Simulation summary

Sb at the Σ13 (320)[001] symmetric tilt grain boundary in fcc Cu, substituting for Cu 2.7 Å from the boundary plane, one solute atom per 0.69 nm² by r²SCAN (remark: this method missed its lab check) -> segregation energy from substitutional solution in bulk copper (negative when the solute is bound) -0.70 eV